First-principles data

We ran r²SCAN on Cl substituting for O (site 2 of 4) in SrCaRu2O6 (Amm2) (1 in 18) and found that its DOS within ~0.4 eV of E_F is 0.630 states/eV per atom.
When neutral Sb on the Au site (next to 5 Sb and 1 Sn) in tetragonal Au3Sb2Sn (I4/mmm, tetragonal) (30-atom cell) is calculated with HISS, the DOS within ~0.4 eV of E_F is 0.348 states/eV per atom.
When In at the Ga position (site 1 of 2) in orthorhombic Ga2Ge3N8Zn3 (Cmm2, orthorhombic) (1 in 4) is calculated with r²SCAN, the DOS within ~0.4 eV of E_F is 0.054 states/eV per atom.
We ran GGA-PBEsol on orthorhombic Ni2W (Immm, orthorhombic) and found that its DOS within ~0.4 eV of E_F is 0.604 states/eV per atom.
We ran r2SCAN+SOC on Pb at the Bi position in tetragonal Bi4Sc5Sn (I4/m, tetragonal) (1 in 12) and found that its DOS within ~0.4 eV of E_F is 0.377 states/eV per atom.
When a neutral Ga vacancy (site 3 of 4) in La2AgGa10 (C2/m) (26-atom cell) is calculated with HSE, the DOS within ~0.4 eV of E_F is 0.278 states/eV per atom.
We ran DFT-LDA on Al at the Ga position in triclinic Ag3Ca3Ga (P-1, triclinic) (1 in 4) and found that its DOS within ~0.4 eV of E_F is 0.584 states/eV per atom.
When a neutral Au vacancy in AuNbS3 (Cmcm) (30-atom cell) is calculated with OFR2, the DOS within ~0.4 eV of E_F is 0.244 states/eV per atom.
We ran r²SCAN on Sn at the Co position in C15 Co2Nb (1 in 16) and found that its DOS within ~0.4 eV of E_F is 1.364 states/eV per atom.
We ran TASK on a neutral vacant C site in hexagonal AsC2SnTa4 (P-6m2, hexagonal) (32-atom cell) and found that its DOS within ~0.4 eV of E_F is 0.344 states/eV per atom.
We ran HSE on Cd at the Ni position in tetragonal GeNiPd (P4/nmm, tetragonal) (1 in 8) and found that its DOS within ~0.4 eV of E_F is 0.295 states/eV per atom.
When trigonal C2S2Ti3Zr (P3m1, trigonal) is calculated with AM05, the DOS within ~0.4 eV of E_F is 0.293 states/eV per atom.
We ran GGA-PBEsol on neutral vanadium on the Nb site in cubic NbTiV4 (F-43m, cubic) (24-atom cell) and found that its DOS within ~0.4 eV of E_F is 1.634 states/eV per atom.
We ran HSE on neutral Hf on the In site in tetragonal HfInNb (I4mm, tetragonal) (27-atom cell) and found that its DOS within ~0.4 eV of E_F is 0.631 states/eV per atom.
When monoclinic Ge2Si5Sn5 (Pm, monoclinic) is calculated with GGA-PBEsol, the DOS within ~0.4 eV of E_F is 0.133 states/eV per atom.
When Ge at the Si position in hexagonal PtSi3Y2 (P6/mmm, hexagonal) (1 in 12) is calculated with r²SCAN, the DOS within ~0.4 eV of E_F is 0.311 states/eV per atom.